DFT results

formula, system, functional, remark, result
Pd(001)/GaAs(001) contact with Pt substituted for Pd at the interface, 1.56×10¹⁴ cm⁻², hybrid DFT (HSE06), this method puts another site lower; an idealized interface; the same calculation in r2SCAN failed its lab check on Si and Ge, "energy with respect to the main interfacial site when replacing Pd in the first atomic layer of palladium 0.00 eV; energy difference ΔE (substitutional site in the 2nd Pd atomic plane minus main interfacial site) -0.06 eV; substitutional impurity energy in the bulk of the palladium, referenced to the principal interfacial site -0.13 eV"
PtSSe/PtTe2 vdW heterojunction, -, r2SCAN+rVV10 with HSE06 band edges, -, E_c(top layer) - E_c(bottom layer) 0.065 eV